Computed values

tetragonal MnTa2O6 in P42/mnm by Boltzmann equation in r2SCAN+U (remark: without scattering by spins) -> ratio of κ_ph along the most conductive direction to that along the least conductive (300 K, Boltzmann equation, r²SCAN+U) 1.09, smallest principal value of the lattice thermal conductivity tensor at room temperature from the Boltzmann transport equation with r²SCAN+U 6.20 W/m-K, average lattice thermal conductivity at room temperature (r2SCAN+U) 6.59 W/m-K
monoclinic Sc2PtGe in P21/m by r2SCAN, for the best-conducting or the mean polarisation (remark: above a zero of ε1 at 2.56 eV that is too damped to count) -> energy ħω_pl of the lowest plasma resonance (highest-conductivity or mean polarisation) 13.84 eV
monoclinic ZrTi2O in Cc by r2SCAN meta-GGA -> formation enthalpy -1.47 eV atom⁻¹
Cu2ZnSiTe2S2 in C2 by r2SCAN+rVV10 -> volume 21.6 Å^3/atom
Li6In3Sn in P21/m by r2SCAN meta-GGA -> lowest principal value of ρ_e-ph at room temperature from the r2SCAN functional 25.65 μΩ cm
orthorhombic SrMgN in Cmcm by r2SCAN meta-GGA -> reflectance contrast between polarisations at 633 nm 4 points
CoSb2O6 in P42/mnm by r2SCAN+U, with HSE06's ε∞ -> static k value 10.4
tetragonal NaGdCu2F8 in I422 by HSE06 hybrid DFT -> phonon MFP at 50% of cumulative κ_L at room temperature from the HSE06 Boltzmann transport equation 11.3 nm, fractional four-phonon scattering rate Γ_4/Γ_tot of heat-carrying phonons at room temperature from the HSE06 Boltzmann transport equation (BTE) 19.8 %